{"formula": "thermal ALD of CoSi2 on Co/Si-terminated CoSi2(110) from Co(EtCp)2, then SiHCl3, then H2", "case": "doses: 10 Pa for 2 s then 100 Pa for 10 s then 100 Pa for 10 s, with 5 s purges", "xc": "a mean-field microkinetic model on r2SCAN+rVV10//rev-vdW-DF2 (worse than guessing on published processes)", "remark": "this model missed its lab check; growth from the precursor alone may be false; the model has no sink for the precursor's carbon, so any that stays limits growth; some by-products' volatility is assumed; no growth of CoSi2; that may be false, as this functional puts deposition too far uphill", "net Co growth per cycle (100 °C) [atoms/nm²]": 0.00, "net Si growth per cycle (100 °C) [atoms/nm²]": 0.00, "net Co growth per cycle (300 °C) [atoms/nm²]": 0.036, "net Si growth per cycle (300 °C) [atoms/nm²]": 0.037}